Calculated properties

We ran r2SCAN+U+rVV10 on FeBiCsCl$_6$ (space group C2, no. 5) and found that its depth of the opposite-spin VBM below the overall VBM is 0.85 eV and its spin splitting between the conduction band edges is 0.43 eV. When CrMo2Te4Se2 (space group R3m) is calculated with r2SCAN+rVV10, the Cr 3d contribution to N(E$_F$) in states per eV per Cr atom is 0.61, the Mo 4d contribution to N(E$_F$) in states per eV per Mo atom is 0.30, the Te 5s contribution to N(E$_F$) in states per eV per Te atom is 0.006, the Te 5p contribution to N(E$_F$) in states per eV per Te atom is 0.081 and the Se 4p contribution to N(E$_F$) in states per eV per Se atom is 0.29. We ran DFT (r2SCAN) on SrIrIn6 (space group P4/mmm) and found that its average Bader charge of Sr is 1.38 e, its average Bader charge of Ir is -1.34 e and its average Bader charge of In is -0.01 e. We ran r2SCAN+rVV10 on SnAg$_2$K$_3$Cl$_9$ (space group P-3m1, no. 164) and found that its optical absorption per unit volume of a small spherical particle in water between 400 and 700 nm is 8.7 μm²/μm³ and its optical absorption per unit volume of a small spherical particle in water between 700 and 1350 nm is 2.8 μm²/μm³. When VKOF$_3$ (space group C2/m, no. 12) is calculated with r2SCAN+U, the 3p-projected electron count per K site in the occupied bands is 6.0, the occupied K 3p band centre relative to the VBM is -11.95 eV, the 3d-projected electron count per V site in the occupied bands is 2.9, the occupied V 3d band centre relative to the VBM is -3.22 eV, the 2p-projected electron count per O site in the occupied bands is 4.6 and the occupied O 2p band centre relative to the VBM is -3.04 eV. We ran DFT (r2SCAN) on Zn$_2$Ir$_4$Sr$_3$ (space group C2/m, no. 12) and found that its N(E$_F$) with SOC is 0.56 per eV per atom. We ran DFT (r2SCAN) on Ru$_5$Zr$_2$GeB$_2$ (space group P4/mbm, no. 127) and found that its R(450 nm) is 50 %, its R(550 nm) is 49 %, its R(633 nm) is 49 % and its R(650 nm) is 49 %. We ran DFT (r2SCAN) on Ga$_2$Ag$_2$Mg$_2$Ba (space group R-3m, no. 166) and found that its Drude plasma energy ħΩ_p is 4.66 eV, its root mean square (RMS) electron velocity on the Fermi surface is 5.83 ×10⁵ m/s, its figure of merit ρ$_{0λ}$ is 15.1 ×10⁻¹⁶ Ω m², its smallest intraband plasma frequency is 2.91 eV, its largest principal plasma frequency is 5.32 eV and its ρλ product along the best axis is 12.3 ×10⁻¹⁶ Ω m². When B$_6$N$_6$H$_{10}$ (space group C2/c, no. 15) is calculated with r2SCAN+rVV10, the electron mass 15° off the ab-plane normal is 0.94 m0, the electron effective mass in a direction tilted 15 degrees from the a axis is 2.6 m0 and the electron mass parallel to the b-axis is 9.5 m0. We ran r2SCAN+rVV10 on Y$_8$AsP$_3$Te$_3$ (space group R-3m, no. 166) and found that its worst-axis resistivity scaling figure of merit ρ$_0$ × λ is 65.0 ×10⁻¹⁶ Ω m². We ran DFT (r2SCAN) on In$_2$Au$_5$Ge$_2$ (space group C2/m, no. 12) and found that its N(E$_F$) with SOC is 0.33 per eV per atom. When Y2MgHfN (space group P4/mmm) is calculated with DFT (r2SCAN), the NN Hf–N separation is 2.20 Å, the NN Y–N separation is 2.46 Å and the NN Y–Mg separation is 3.30 Å.